r2SCAN+rVV10 predicts that MgRhSb (Pnma, No. 62) has a formation energy of -0.50 eV per atom.